Simulation summary

Formula	Symmetry	Method	Volume [Å³ per atom]
SrOsIrSe6 (strontium osmium iridium selenide)	P312, no. 149	GGA-PBEsol	23.1